Calculated properties

ZnInAlO4 (space group Imma); PBEsol; ΔHf -2.07 eV per atom
Pd3CuAu2In6 (space group R-3); PBEsol; ΔHf -0.29 eV per atom
LaPdSiN (space group P4/nmm); r2SCAN; ΔHf -1.26 eV per atom
ScWF6 (space group Fm-3m); LDA; ΔHf -3.01 eV per atom
AgAlO2 (silver aluminate) (space group I-42d); r2SCAN; ΔHf -2.10 eV per atom
Hf2Nb2CN3 (space group P4mm); BLYP (remark: doubtful: it includes the strain energy of another functional's geometry); ΔHf -1.23 eV per atom
TiAuGa2 (space group P4/mmm); BLYP; ΔHf -0.29 eV per atom
LaCu4In (space group Cmmm); SOGGA; ΔHf -0.19 eV per atom
LiZnAs (lithium zinc arsenide) (space group R-3m); HSE06 (remark: doubtful: it includes the strain energy of another functional's geometry); ΔHf -0.47 eV per atom
MgCu2SiS4 (space group I-42m); optB88-vdW (remark: doubtful: it includes the strain energy of another functional's geometry); ΔHf -0.87 eV per atom
TiMo2VSi4 (space group Pmm2); PET-MAD-S 1.6 (machine-learned potential); ΔHf -0.29 eV per atom
Ge7Si3 (space group Imm2); r2SCAN; ΔHf 0.01 eV per atom
Hf4InC2Se (space group P-6m2); PBEsol; ΔHf -1.01 eV per atom
B19 VPt (space group Pmma); vdW-DF; ΔHf -0.54 eV per atom
BiInS3 (space group P21/m); LDA (remark: doubtful: it includes the strain energy of another functional's geometry); ΔHf -0.55 eV per atom
B2NP (space group I-42d); SOGGA11; ΔHf -0.43 eV per atom
In4Al3P7 (space group R3m); PET-MAD-S 1.6 (machine-learned potential); ΔHf -0.50 eV per atom
ZrMo2O8 (space group P-3m1); r²SCAN+D3(BJ); ΔHf -2.53 eV per atom
PbCdSe2 (space group R-3m); LDA (remark: doubtful: it includes the strain energy of another functional's geometry); ΔHf -0.46 eV per atom
Ga2Al2N3P (space group Cmm2); PET-OMAD-S (machine-learned potential); ΔHf -0.68 eV per atom
PdPtTe2 (space group Pmmm); PBEsol; ΔHf -0.20 eV per atom
ZrZnGa (space group C2/m); HSE06; ΔHf -0.54 eV per atom
Ti3S3Se2Te (space group P3m1); optPBE-vdW; ΔHf -1.25 eV per atom
Ta2WSnS8 (space group P3m1); r²SCAN+rVV10; ΔHf -0.90 eV per atom
Ca2ZnSnN (space group P4/mmm); r2SCAN; ΔHf -0.64 eV per atom
CaBe3 (space group P63/mmc); r2SCAN; ΔHf 0.22 eV per atom
Cu2Sn (space group Fd-3m); r2SCAN; ΔHf 0.11 eV per atom
Ba6AlGaO10 (space group I-42m); MACE-MPA-0 (machine-learned potential); ΔHf -2.56 eV per atom
ScGe2TaO8 (space group I-4); r²SCAN+D3(BJ)-ATM; ΔHf -2.64 eV per atom
Y2PtO2 (space group I4/mmm); SevenNet-l3i5 (machine-learned potential); ΔHf -2.48 eV per atom
Sr2RuAgN (space group P4/mmm); r2SCAN; ΔHf -0.42 eV per atom
TiZrB2 (space group Amm2); r2SCAN; ΔHf -0.77 eV per atom